Compound; Symmetry; Theory; Bulk modulus [GPa]
La2NiOsO6; P21/c; r²SCAN; 170